Computed values

Ga vacancy near the Al2O3/In0.5Ga0.5As(110) interface, 9.1 Å deep in In0.5Ga0.5As at the lower interface 2, In0.5Ga0.5As(110)/Al2O3, 4 As neighbours by HSE06 (remark: one site in one model; the defect moves or rebonds away from this site; this method missed its lab check) → (+1/-3) charge transition level above the VBM of In0.5Ga0.5As 0.50 eV, CTL (+1/-3) depth below the In0.5Ga0.5As CBM 0.02 eV, (+1/-3) charge transition level above the VBM of amorphous Al2O3 3.87 eV, depth of the (+1/-3) defect level below the conduction band edge of amorphous Al2O3 1.56 eV